First-principles data

PBEsol+DMFT run on Heusler Rh2NiSn(110) slab, 6.5 Å film finished: max. long-lived d moment (PM state) = 0.751 μ_B, largest equal-time local magnetic moment of any d shell = 1.188 μ_B, m*/m_band = 1.946
r²SCAN run on ZrTiPd2Cu2Al2 (#115), neutral antisite Cu on the Pd sublattice, 32-atom cell finished: mean outward displacement of first-shell atoms from the defect site = -0.014 Å, maximum atomic displacement in the host lattice = 0.051 Å
r2SCAN+rVV10 run on RhMnSe4 (#10), two-dimensional structure, 2 layers finished: net spin moment = 0.47 μ_B/atom
r²SCAN run on Hf15Te10Br2 (#8), far pair finished: unit-cell parameter a = 15.14 Å, lattice parameter b = 11.17 Å, lattice constant c = 10.68 Å, closest separation of the Br atom pair = 4.938 Å
r²SCAN run on In8P5As3 (#156), neutral missing In atom (site 6 of 8), 48-atom cell (remark: doubtful: the moment doesn't fit the electron count, so bands are partly filled on this k-mesh) finished: total magnetization of the cell = 2.002 μ_B, max. atomic spin moment m_s = 0.327 μ_B
HSE run on TlP5 (Pmc21), Si substituting for P (site 4 of 8), 1 in 20 (remark: doubtful: it includes the strain energy of another functional's geometry) finished: substitution energy = 1.22 eV
r²SCAN run on Na2NiH4 (#139), Zn substitutional on Ni, 1 in 9 finished: unit-cell parameter a = 3.465 Å, lattice constant c = 11.38 Å, average distance from the dopant site to its 6 nearest neighbors = 1.847 Å, lattice volume change on a per-atom basis = 1.712 %
HSE run on Hf2Pd3In(10-10) slab (#164), 12.0 Å film finished: work function Φ = 4.14 eV
r²SCAN run on PbSnSe2 (P4/nmm), (100) surface, 4.4 Å film finished: surface energy σ = 0.18 J/m^2
AM05 run on LaPdSi (#43) finished: DOS within ~0.4 eV of E_F = 0.671 states/eV per atom
rMS-RPBEl run on Ca2MgO3(001) slab (#71), 9.8 Å film finished: computed E_g (direct) = 2.174 eV
LDA run on ZrCo2Al(110) slab (#225), 8.5 Å film finished: DOS within ~0.2 eV of E_F = 0.768 states/eV per atom, max. atomic spin moment m_s = 0.000 μ_B
GGA-PBEsol run on Fe5CoSi2 (#115) finished: DOS within ~0.4 eV of E_F = 0.719 states/eV per atom, spin polarization near the Fermi level = 20.68 %, max. atomic spin moment m_s = 2.572 μ_B
mBEEF run on Ag4Al7 (#1), Zn substitutional on Ag (site 2 of 4), 1 in 12 finished: DOS within ~0.4 eV of E_F = 0.286 states/eV per atom
BEEF-vdW run on TlAsSe3 (#4) (remark: doubtful: it includes the strain energy of another functional's geometry) finished: formation energy from the elements = -0.16 eV per atom
LAK run on Cu3ScIn2O6 (#12) (remark: doubtful) finished: directional harmonic mean hole mass ⟨1/m_h*⟩⁻¹ = 4.466 m0